First-principles data

amorphous indium gallium zinc oxide with an atomic ratio of In:Ga:Zn = 3:2:1, O atom (bonded to 2 Ga and 1 Zn at 1.83 to 1.94 Å), quenched, defect-free, sample ID 5; HSE06 on r2SCAN geometries (remark: such values missed their lab check; a learned potential made the glass); ¹⁷O quadrupole coupling C_Q (eQV_zz/h): 5.94 MHz
bare GaN(10-10), C atom (bonded to 3 H and N; one of 8 alike) of intact adsorbed Sn(NMe2)4, coverage 1.01 per nm²; HSE06 ΔSCF on r2SCAN+rVV10 geometries (remark: its lab check passed, but had no case like this); C 1s BE (vs. E_vac of the adsorbate-free surface, one-point calibration to experiment): 290.85 eV
amorphous indium-gallium oxide (1:5 In:Ga), Ga atom (bonded to 5 O at 1.88 to 2.03 Å), quenched, defect-free, sample ID 3; HSE06 on r2SCAN geometries (remark: such values missed their lab check; a learned potential made the glass); ⁷¹Ga quadrupolar coupling constant C_Q: 10.3 MHz
InN (indium nitride), Re replacing In; DFT-r2SCAN; net atomic charge of Re from Bader analysis, defect charge state +4: 2.33 e
GaP (gallium phosphide), N–vacancy defect pair (N_{P}–Vac_{Ga}), charge -1, C3v symmetry, local vibrational mode: the highest of 2, 2-fold degenerate; HSE06 at r2SCAN's lattice (remark: the cell may be too small); vibrational wavenumber in the harmonic approximation using a cell with 64 sites and a single k point: 661 cm-1
the reaction MoCp2Cl2* + Zn* → MoCp2Cl* + ZnCl* on Mo(110) precovered with 14.3 Zn per nm², 1.75 nm² cell; harmonic transition-state theory on RPBE//rev-vdW-DF2 (remark: the path may rise further; only an estimate, as no saddle converged; may be too fast, as any rise to the separated fragments isn't counted); 200 °C forward rate constant per site at unit coverages, log10(k/s⁻¹): 9.7; 300 °C forward rate constant per site at unit coverages, log10(k/s⁻¹): 10.2; 400 °C forward rate constant per site at unit coverages, log10(k/s⁻¹): 10.5
oxygen vacancy with an added fluorine atom near the interface of monoclinic HfO2(001) deposited on amorphous SiO2, m-HfO2 side of interface 2, defect-interface separation 0.5 Å; DFT-HSE06 (remark: one site in one model); total spin magnetization in charge state -1: 0.00 μ_B; shortest interatomic distance from the F atom to a bonded neighbour, Hf, charge state -1: 2.085 Å; IAO charge of the F atom, charge state -1: -0.50 e
cubic MgAl2O4 (magnesium aluminate) (Fd-3m, cubic), spinel structure, uniaxial tension along [100], other stresses relaxed; DFT-r2SCAN (remark: this method missed its lab check; in r2SCAN an instability sets in before the peak); ideal strength in tension (first peak of the true stress vs. strain curve): 26.1 GPa; ideal strength to Young's modulus ratio: 0.153
HBr-modified monoclinic HfO2(-111) (0.8 HBr/nm², starting from the bare surface), recoil ejection of Br from the surface, momentum imparted along the outward normal to the topmost atom, Br, held to the surface by 3 Br-Hf bonds, 1.31 nm² surface cell at 0 K; DFT-r2SCAN (remark: not checked against measurements); rigid dissociation energy for loss of neutral Br (no atoms relaxed): 5.05 eV
a-InGaZnO4 with 6.9 surface OH sites per nm², band of the antisymmetric C-H stretch of CH3 bonded to N (the higher in wavenumber of 2 such; 2 modes per cell) at the reacting site before the step O-H* + O-SiMe2(NMe2)* → (O)2SiMe2* + HNMe2 (earlier: SiMe2(NMe2)2 binds at O-H and loses NMe2 as HNMe2), A_cell = 1.2 nm²; DFT-PBEsol (remark: such values missed their lab check in r2SCAN+rVV10; one small patch, and a learned potential made the glass); harmonic vibrational frequency (intensity-weighted average): 3032 cm-1
the aqueous cleavage of the B-O bond of B(OH)2-OSi(OH)3 (a cluster model of borosilicate glass) by water, 6 further explicit waters, in pure water, associative path; ωB97M-V/C-PCM//B3LYP-D4 (remark: this method missed its lab check; the change with temperature is unreliable); common logarithm of the transition-state theory (TST) rate per bond per second in pure water at 80 °C: 4.6; common logarithm of the transition-state theory (TST) rate per bond per second in pure water at 160 °C: 4.1
OH-terminated α-quartz SiO2(0001) with 9.7 geminal OH groups per nm², ordered monolayer of the aminosilane C10H12F5NSi (O-H* + R-SiMe2(NMe2) → O-SiMe2R* + HNMe2, R = pentafluorophenyl); optB88-vdW on rev-vdW-DF2 geometries (remark: this kind of calculation missed its lab check; at one density or more, includes a rearrangement of the surface); most favourable monolayer density in terms of energy per molecule (of 1.95, 2.44 and 3.25): 1.95 molecules/nm²